Formula; System; Method; Remark; Result
gas-phase DEA reaction SeHF + e⁻ → SeF + H⁻; -; CCSD(T)//ωB97X-D3(BJ); not checked against measurements; thermochemical threshold energy at 0 K 2.35 eV
wz-AlN containing Mg and Zr at overall cation-site fractions of 12.5% and 12.5%, with both dopants limited to every other (0001) cation layer; monodomain state, Al36Mg6Zr6N48 cell at its equilibrium lattice parameters; r²SCAN; not checked against measurements; "elastic constant C11 325 GPa; elastic constant C12 132 GPa; elastic constant C13 114 GPa; elastic constant C33 287 GPa; elastic constant C44 96 GPa"